Simulation summary

Calculations on Zn4Al in Cmmm with PET-OMat-S (machine-learned potential) yield an energy of formation of 0.08 eV per atom.